Computed values

We ran r2SCAN with HSE06 band edges on an α-FeSi₂ contact to GaP(001) (remark: this method failed a lab check: a barrier's change between two contacts on one III–V crystal; this method failed a lab check: a barrier's change between two nitrides or other such compounds on Si or Ge) and found that its n-SBH is 1.01 eV and its p-SBH is 1.23 eV.
We ran r2SCAN+rVV10 on I41/amd WB(001) on Fm-3m TaC(100) and found that its work of separation is 4.20 J m-2, its shortest interatomic distance across the interface is 2.18 Å and its interfacial contact potential is 1.00 eV.
We ran r2SCAN+rVV10 with HSE06's edges on tetragonal Ca₄Pd₃Pt in P4/mmm (partner: GaN(10-10), face: (0 0 1)) and found that its r2SCAN+rVV10 n-type SBH with GaN(101̄0) using band edges from HSE06 is 1.65 eV and its ΦBp at the GaN(101̄0) interface (r2SCAN+rVV10, HSE06 band edges) is 1.59 eV.
When the Ca₂GeO₄(100)/SrO₂(001) interface is calculated with r2SCAN+rVV10 with HSE06 band edges, the valence band lineup (Ca₂GeO₄ measured from SrO₂) is -0.721 eV and the conduction band lineup (Ca₂GeO₄ measured from SrO₂) is 0.0271 eV.
We ran r²SCAN on Sr₃Pt on a-Al₂O₃ (remark: a learned potential made the glass) and found that its metal work function after separation from the dielectric is 2.56 eV.
When monoclinic Cd₃Te₂Se in Cc is calculated with HSE06, the calculated bandgap is 1.5 eV.
When In(110) on 4H SiC(101̄0), fit 2 is calculated with r2SCAN+rVV10 (remark: this method failed a lab check: work of separation), the work of separation is 2.15 J m-2.
When CrB-type HfAl is calculated with r²SCAN, the volume is 19 Å3/atom.